We ran GGA-PBEsol on the band of the skeletal bend at N bonded to two C and Hf (mixed with the rock of CH3 bonded to C; the highest in wavenumber of 3 such; one mode per cell) at the reacting site after the step O-H* + Hf(NEt2)4 → O-Hf(NEt2)3* + HNEt2 on Q³ α-cristobalite SiO2(101) surface (4.9 SiOH nm⁻²) (1.6 nm² supercell) (remark: such values missed their lab check in r2SCAN+rVV10; the product may have lower forms) and found that its ν̃_harm is 552 cm^-1.